{"compound": "AlCoY2", "space_group": "P4/mmm", "method": "hybrid DFT (HSE06)", "density of states N(E) averaged over approximately EF ± 0.4 eV [states/eV per atom]": 0.402, "spin polarization ratio near the Fermi energy [%]": 17.80, "largest atomic spin magnetic moment [μ_B]": 1.776}
{"compound": "Sn2NbS3Se3", "space_group": "P3m1", "system": "point defect As_Se (site 1 of 3), 1 out of 12", "method": "r2SCAN+D3(BJ)", "length of lattice vector a [Å]": 3.640, "unit-cell edge length c [Å]": 18.11, "average of the 3 shortest interatomic distances from the doping site [Å]": 2.574, "lattice volume change on a per-atom basis [%]": -0.157}
{"compound": "GaMg2Ca3", "space_group": "Cmmm", "method": "r2SCAN+SOC", "remark": "doubtful: it includes the strain energy of another functional's geometry", "ΔEf [eV/atom]": -0.22}
{"compound": "L12 Pt3V", "system": "point defect Sn_Pt, 1 out of 24", "method": "DFT (r2SCAN)", "density of states N(E) averaged over approximately EF ± 0.4 eV [states/eV per atom]": 0.786, "spin polarization ratio near the Fermi energy [%]": 67.34, "net spin magnetisation per cell [μ_B]": 13.27, "largest atomic spin magnetic moment [μ_B]": 1.881}
{"compound": "Be8Rb2AsP5", "space_group": "P2/m", "method": "optB88-vdW", "calculated bandgap [eV]": 0.67}
{"compound": "cadmium metastannate", "space_group": "R3c", "system": "neutral point defect F_i, 40-atom supercell", "method": "DFT (r2SCAN)", "net spin magnetisation per cell [μ_B]": 1, "largest atomic spin magnetic moment [μ_B]": 0.325}
{"compound": "Sn6Au2Pd", "space_group": "C2/m", "system": "(100) slab, 10.1 Å thick film", "method": "HSE12s", "remark": "doubtful", "density of states N(E) averaged over approximately EF ± 0.2 eV [states/eV per atom]": 0.466}
{"compound": "IrMnHf2", "space_group": "Fm-3m", "system": "point defect Ni_Ir, 1 out of 8", "method": "PBEsol+DMFT", "largest lasting magnetic moment of any d shell in the paramagnetic regime [μ_B]": 0.287, "largest instantaneous d-electron local moment [μ_B]": 1.754}
{"compound": "NiMnN2", "space_group": "I-42d", "system": "(110) slab, 6.0 Å thick film", "method": "hybrid DFT (HSE06)", "remark": "doubtful: it includes the strain energy of another functional's geometry", "specific surface energy [J m⁻²]": 1.16}
{"compound": "Rb2TeBr4I2", "space_group": "I4/m", "method": "DFT (r2SCAN)", "single-crystal elastic constant C33 [GPa]": 19.54, "single-crystal elastic constant C44 [GPa]": 4.88, "polycrystalline Poisson's ratio ν (Hill average)": 0.308, "speed of sound (longitudinal, polycrystalline) [km/s]": 2.037, "polycrystalline transverse sound velocity [km/s]": 1.073, "elastic Debye temperature θD [K]": 105.3}
{"compound": "strontium pyroniobate", "space_group": "C2/m", "system": "(110) slab, 11.2 Å thick film", "method": "r2SCAN+D3(BJ)", "electron affinity (EA) [eV]": 1.89}
{"compound": "AlY3C", "space_group": "Pm-3m", "system": "point defect Ga_Al, 1 out of 8", "method": "DFT (r2SCAN)", "substitution energy E_sub [eV]": -0.34}
{"compound": "MoW3Ta2N6", "space_group": "Cm", "method": "hybrid DFT (HSE06)", "density of states N(E) averaged over approximately EF ± 0.4 eV [states/eV per atom]": 0.384}
{"compound": "HgCd2S3", "space_group": "P6_3mc", "system": "neutral point defect S_Hg, 36-atom supercell", "method": "DFT (r2SCAN)", "average outward relaxation of the first-neighbor shell around the defect [Å]": -0.055, "maximum host-atom displacement Δr_max [Å]": 1.254}
{"compound": "MgCu2Zn4", "space_group": "I4/mmm", "system": "In substituting for Mg, 1 in 4", "method": "r2SCAN+rVV10", "substitution energy E_sub [eV]": 0.76}
{"compound": "Ga3RuMg2", "space_group": "R-3m", "method": "HISS", "density of states N(E) averaged over approximately EF ± 0.4 eV [states/eV per atom]": 0.305}
{"compound": "CuCa2Ge2", "space_group": "C2/m", "method": "DFT (r2SCAN)", "bulk modulus B [GPa]": 60}
{"compound": "fluorite calcium fluoride", "system": "point defect Zn_Ca, 1 out of 8", "measured": "undoped CaF2 (Fm-3m): band gap = 11.92 eV", "method": "hybrid DFT (HSE06)", "calculated largest gap near EF [eV]": 8.614, "calculated occupied-unoccupied gap [eV]": 8.614}
{"compound": "Mo2S3Se", "space_group": "R3m", "system": "neutral S-on-Se antisite (site 1 of 2), 36-atom cell, from the pure elements", "method": "rVV10", "formation enthalpy [eV]": -0.64}
{"compound": "Ga3ZnCa", "space_group": "I-4m2", "method": "DFT (PBEsol)", "V/N [A^3/atom]": 18.7}
{"compound": "Pt3RhRu4", "space_group": "P4mm", "system": "(110) slab, 7.6 Å thick film", "method": "PET-OMAD-S (machine-learned potential)", "specific surface energy [J m⁻²]": 2.75}
{"compound": "RuTa5", "space_group": "C2/m", "system": "(100) slab, 9.7 Å thick film", "method": "DFT (PBEsol)", "specific surface energy [J m⁻²]": 3.41}
{"compound": "SnGeO4", "space_group": "I4_1md", "system": "(100) slab, 9.8 Å thick film", "method": "HISS", "calculated bandgap [eV]": 3.46}
{"compound": "Ni8Ti", "space_group": "I4/mmm", "method": "SevenNet-0 (machine-learned potential)", "softest optical mode frequency at q = 0 (negative if unstable) [cm⁻¹]": 168.7}